DFT-PBE run on ZrCdY2O6 (No. 14), -3% uniaxial strain along [100] finished: calculated electronic band gap = 2.18 eV
rSCAN run on ordered Ga0.5Al0.5Sb (No. 216) finished: calculated electronic band gap = 0.45 eV
DFT-r2SCAN run on TlSe-type TlInS2 (I4/mcm), +4.5% shear strain between [001] and [100] finished: calculated electronic band gap = 1.26 eV; vs observed: unstrained TlInS2 (C2/c): band gap = 2.2 eV (indirect)
HSE06@PBE run on Al2GaInO6 (No. 8), +1% uniaxial strain along [001] finished: calculated electronic band gap = 4.51 eV